Simulation summary

1. ordered HgSe0.4Te0.6 in C2, #5, (100) surface, slab thickness = 5.1 Å: revPBE (remark: doubtful: the cells may differ in a second way, such as a distortion that only some of them made, so their differences needn't come from the stated change) CBM depth below vacuum 3.56 eV
2. NiTiSi2 in Pmn2_1, #31, (100) surface, slab thickness = 5.7 Å: GGA-PBE vacuum work function 4.42 eV
3. InAl3B2N6 in P1, #1: GGA-PBEsol ε∞ (isotropic average) 5.349, n∞ (orientational average) 2.313
4. alpha-AlF3 in R-3c, neutral F vacancy, 32-atom cell: GGA-PBE average outward relaxation of the first-neighbor shell around the defect -0.030 Å, maximum change in position of a host atom 0.099 Å